First-principles data

Crystal & Space group & Case & Functional & Remark & Result \\
\hline
Zr$_2$CrFe$_3$ & R$\bar{3}$m, No. 166 & - & r2SCAN & not the ground state; doubtful & formation energy per atom -0.04 eV atom⁻¹ \\
Hf$_2$SnPtSe$_8$ & P2/m, No. 10 & +2.4% strain along the [100] axis, no transverse cell relaxation & SCAN+rVV10 & - & N(E) within ~0.4 eV of E$_F$ 0.219 states/eV per atom \\
Al$_6$P$_2$AsSb$_3$ & P3m1, No. 156 & (11$\bar{2}$0) in-plane biaxial strain of +3% & HISS & - & V/N 26.0 Å³/atom \\
Ti$_2$VSn & P4/mmm, No. 123 & - & PBEsol & - & direction-averaged resistivity scaling figure of merit (ρ$_{0λ}$) 12.45 10⁻¹⁶ Ω m²; basal-plane ρλ 13.06 10⁻¹⁶ Ω m²; c-axis resistivity–mean free path product 11.39 10⁻¹⁶ Ω m²; ν (Hill average) 0.305; v$_L$ (polycrystal) 5.674 km s⁻¹; isotropic aggregate V$_S$ 3.007 km s⁻¹ \\